DFT results

- Mg3HgO4 in Pm-3m: r2SCAN+rVV10 calculated density 6.34 g/cm3, energy above the convex hull of competing phases 270 meV per atom, crystal binding energy relative to isolated atoms 4.31 eV/atom, D(E_F) 0.06 per eV per atom
- monoclinic Sn₄SiS₆ in Cc, No. 9: r2SCAN+rVV10 calculated density 3.94 g/cm3, energy above the convex hull of competing phases 110 meV per atom, crystal binding energy relative to isolated atoms 3.85 eV/atom
- tetragonal NiGeO₄ in I4₁md, No. 109: r2SCAN+U calculated density 6.02 g/cm3, energy above the convex hull of competing phases 167 meV per atom, D(E_F) 0.02 per eV per atom
- rhombohedral InSnSe in R3̄m, No. 166: r2SCAN+rVV10 calculated density 5.48 g/cm3, energy above the convex hull of competing phases 85 meV per atom, crystal binding energy relative to isolated atoms 3.30 eV/atom, D(E_F) 0.07 per eV per atom
- trigonal Ho₃Cu₂Ga₄ in P3m1, No. 156: r2SCAN meta-GGA calculated density 8.61 g/cm3, energy above the convex hull of competing phases 37 meV per atom, D(E_F) 0.28 per eV per atom
- monoclinic Ba₅Si₈O₂₁ in Cc, No. 9: r2SCAN meta-GGA calculated density 3.88 g/cm3, energy above the convex hull of competing phases 3 meV per atom, crystal binding energy relative to isolated atoms 6.34 eV/atom; vs measured: Ba5Si8O21 (C2/c): density 3.93 g/cm³ (Eu-doped)
- half-Heusler TiNiSb: r2SCAN meta-GGA calculated density 7.31 g/cm3, energy above the convex hull of competing phases 53 meV per atom, crystal binding energy relative to isolated atoms 4.50 eV/atom, D(E_F) 0.73 per eV per atom
- monoclinic Zn₂Sn₂SbP₃ in C2, No. 5: r2SCAN+rVV10 calculated density 4.98 g/cm3, energy above the convex hull of competing phases 32 meV per atom, crystal binding energy relative to isolated atoms 3.14 eV/atom
- tetragonal BeCdSi₂P₄ in I4̄, No. 82: r2SCAN+rVV10 calculated density 3.34 g/cm3, energy above the convex hull of competing phases 46 meV per atom, crystal binding energy relative to isolated atoms 3.95 eV/atom
- trigonal InSb₄Se₇ in P3̄m1, No. 164: r2SCAN+rVV10 calculated density 5.98 g/cm3, energy above the convex hull of competing phases 61 meV per atom, crystal binding energy relative to isolated atoms 3.03 eV/atom, D(E_F) 0.50 per eV per atom
- Ba2CrNbO6 in P63/mmc: r2SCAN meta-GGA calculated density 6.37 g/cm3, energy above the convex hull of competing phases -64 meV per atom, crystal binding energy relative to isolated atoms 6.16 eV/atom
- monoclinic Sc₃IrC₄ in C2/m, No. 12: r2SCAN meta-GGA calculated density 6.71 g/cm3, energy above the convex hull of competing phases -23 meV per atom, crystal binding energy relative to isolated atoms 6.83 eV/atom, D(E_F) 0.17 per eV per atom
- FeB-type HfSi in Pnma: r2SCAN+rVV10 calculated density 10.21 g/cm3, energy above the convex hull of competing phases -85 meV per atom, crystal binding energy relative to isolated atoms 6.63 eV/atom, D(E_F) 0.19 per eV per atom; vs measured: density 10.27 g/cm³ (FeB type)
- PuNi3-type YNi₃: r2SCAN meta-GGA calculated density 7.79 g/cm3, energy above the convex hull of competing phases -3 meV per atom, crystal binding energy relative to isolated atoms 4.87 eV/atom, D(E_F) 0.72 per eV per atom
- monoclinic Sc₂Ti₂O₇ in C2/c, No. 15: r2SCAN+U+rVV10 calculated density 4.14 g/cm3, energy above the convex hull of competing phases 35 meV per atom
- InZr2S4 in P2/m: r2SCAN+rVV10 calculated density 4.01 g/cm3, energy above the convex hull of competing phases 43 meV per atom, crystal binding energy relative to isolated atoms 5.35 eV/atom, D(E_F) 0.35 per eV per atom
- InBi in F-43m: GGA-PBEsol calculated density 7.09 g/cm3, energy above the convex hull of competing phases 63 meV per atom, D(E_F) 0.08 per eV per atom
- tetragonal CaNb₂Tc₃ in P4/mmm, No. 123: r2SCAN meta-GGA calculated density 8.19 g/cm3, energy above the convex hull of competing phases 288 meV per atom, crystal binding energy relative to isolated atoms 5.62 eV/atom, D(E_F) 0.96 per eV per atom
- spinel MgSc₂Se₄: r2SCAN meta-GGA calculated density 4.10 g/cm3, energy above the convex hull of competing phases -6 meV per atom, crystal binding energy relative to isolated atoms 4.67 eV/atom
- testibiopalladite (PdSbTe): r2SCAN+rVV10 calculated density 8.31 g/cm3, energy above the convex hull of competing phases -33 meV per atom, crystal binding energy relative to isolated atoms 3.63 eV/atom, D(E_F) 0.43 per eV per atom
- orthorhombic HfVIr in Cmcm, No. 63: r2SCAN meta-GGA calculated density 14.49 g/cm3, energy above the convex hull of competing phases -8 meV per atom, crystal binding energy relative to isolated atoms 6.83 eV/atom, D(E_F) 0.75 per eV per atom
- cubic Ti₃AlO in Pm3̄m, No. 221: r2SCAN meta-GGA calculated density 4.47 g/cm3, energy above the convex hull of competing phases 85 meV per atom, crystal binding energy relative to isolated atoms 5.40 eV/atom, D(E_F) 0.99 per eV per atom
- MgGe2Sb2 in Cmcm: r2SCAN+rVV10 calculated density 5.58 g/cm3, energy above the convex hull of competing phases 192 meV per atom, crystal binding energy relative to isolated atoms 3.08 eV/atom, D(E_F) 0.21 per eV per atom
- cubic MnNi₂As in Fm3̄m, No. 225: r2SCAN meta-GGA calculated density 8.36 g/cm3, energy above the convex hull of competing phases 152 meV per atom, crystal binding energy relative to isolated atoms 4.03 eV/atom, D(E_F) 0.48 per eV per atom
- cubic Si(CN₂)₂ in Pn3̄m, No. 224: r2SCAN meta-GGA calculated density 1.23 g/cm3, energy above the convex hull of competing phases 222 meV per atom, crystal binding energy relative to isolated atoms 5.79 eV/atom
- monoclinic ZrNbO₄F in Cc, No. 9: r2SCAN meta-GGA calculated density 4.92 g/cm3, energy above the convex hull of competing phases 99 meV per atom, crystal binding energy relative to isolated atoms 6.76 eV/atom
- tetragonal Sc₂TcSi₂ in P4/mbm, No. 127: r2SCAN meta-GGA calculated density 4.87 g/cm3, energy above the convex hull of competing phases 2 meV per atom, crystal binding energy relative to isolated atoms 5.55 eV/atom, D(E_F) 0.46 per eV per atom
- BaNiTeO6 in P312: r2SCAN+U calculated density 5.40 g/cm3, energy above the convex hull of competing phases 14 meV per atom
- tetragonal CdIn₂SnAs₄ in I4̄2m, No. 121: r2SCAN+rVV10 calculated density 5.63 g/cm3, energy above the convex hull of competing phases 1 meV per atom, crystal binding energy relative to isolated atoms 3.06 eV/atom
- stannite Cu₂FeSnS₄: r2SCAN meta-GGA calculated density 4.53 g/cm3, energy above the convex hull of competing phases 21 meV per atom, crystal binding energy relative to isolated atoms 3.92 eV/atom; vs measured: density 4.4 g/cm³ (stannite, mineral specific gravity)
- cubic RaRhP in P2₁3, No. 198: r2SCAN meta-GGA calculated density 8.31 g/cm3, energy above the convex hull of competing phases -101 meV per atom, crystal binding energy relative to isolated atoms 4.42 eV/atom, D(E_F) 0.29 per eV per atom
- triclinic SrFeN₂ in P1̄, No. 2: r2SCAN meta-GGA calculated density 4.96 g/cm3, energy above the convex hull of competing phases 36 meV per atom, crystal binding energy relative to isolated atoms 4.58 eV/atom